Computed values

The N<sub>O</sub>–C<sub>N</sub> complex in orthorhombic disilicon dinitride oxide in Cmc2<sub>1</sub>, orthorhombic (charge +2, atom: N with 1 C at 1.34 Å and 2 Si at 1.76 to 1.86 Å, part of the defect) was studied in r2SCAN meta-GGA, where its ground-state partial charge on nitrogen from Bader analysis equals -1.66 e.

Within r2SCAN on r2SCAN+rVV10 geometries, an N atom (in C8H25N4Sn; bonded to H, 2 C and Sn; donating an H bond to O) of reacted Sn(NMe2)4 (turned into C8H25N4Sn (with H from the slab, on Hf and O)) on hydroxyl-covered monoclinic HfO<sub>2</sub>(001) with a bridging OH density of 7.6 × 10¹⁴ cm⁻² (coverage 0.95 × 10¹⁴ cm⁻²) (remark: other products may be lower) is found to have an initial-state Bader charge of N (no core hole) of -1.27 e, a Bader charge on core-ionised N, counting the hole's positive charge of -1.24 e and a number of electrons gained by the adsorbate on core-hole formation from Bader analysis, which overestimates the charge transfer of 0.17.

Within r2SCAN meta-GGA, Tc on Ga's site in hexagonal GaN (charge 0) is found to have a ⟨q<sub>Bader</sub>⟩ over 3 N atoms at 2.0 Å from the defect centre of -1.50 e, a q<sub>Bader</sub>(N) for one atom 2.1 Å from the defect center of -1.52 e, a q<sub>Bader</sub>(N) for one atom 3.1 Å from the defect center of -1.61 e, a ⟨q<sub>Bader</sub>⟩ over 3 Ga atoms at 3.1 Å from the defect centre of 1.61 e, a ⟨q<sub>Bader</sub>⟩ over 6 Ga atoms at 3.2 Å from the defect centre of 1.60 e and a ⟨q<sub>Bader</sub>⟩ over 3 Ga atoms at 3.3 Å from the defect centre of 1.61 e.

Within r2SCAN meta-GGA, vanadium incorporated on the boron sublattice in c-boron nitride (q = +2) is found to have a ⟨q<sub>Bader</sub>⟩ over 4 N atoms at 1.7 Å from the defect centre of -1.81 e and a ⟨q<sub>Bader</sub>⟩ over 11 B atoms at 2.6 Å from the defect centre of 2.20 e.

Within r2SCAN on r2SCAN+rVV10 geometries, a surface N atom (bonded to 2 H and Si, and to Ni of the adsorbate; donating an H bond to N; level with the adsorbate-free surface's top heavy atom) beside the adsorbed product of the step Ni(CO)4 → Ni(CO)3* + CO on Si<sub>3</sub>N<sub>4</sub>(0001) (β phase, NH<sub>2</sub>: 6.0 nm⁻², NH: 6.0 nm⁻²) (coverage 0.67 × 10¹⁴ cm⁻²) (remark: the product may have lower forms) is found to have an initial-state Bader charge of N (no core hole) of -1.57 e and a Bader charge on core-ionised N, counting the hole's positive charge of -1.44 e.

Within r2SCAN on r2SCAN+rVV10 geometries, an N atom (bonded to 2 C and Zr; N-C 1.44 to 1.45 Å, N-Zr 2.05 Å) of intact adsorbed Zr(NMe2)4 on adsorbate-free Cu (111) facet (coverage 0.67 × 10¹⁴ cm⁻²) is found to have an initial-state Bader charge of N (no core hole) of -1.29 e, a Bader charge on core-ionised N, counting the hole's positive charge of -1.21 e and a number of electrons gained by the adsorbate on core-hole formation from Bader analysis, which overestimates the charge transfer of 0.48.

Within r2SCAN meta-GGA, the Sc<sub>Al</sub>–O<sub>N</sub> complex in aluminium nitride (q = +1) is found to have a ⟨q<sub>Bader</sub>⟩ over 2 N atoms at 3.8 Å from the defect centre of -2.39 e.